* rhombohedral AsI3 in #148, P = 0.5 GPa: PBEsol+D3 hole mass (harmonic mean over directions) 0.991 m_e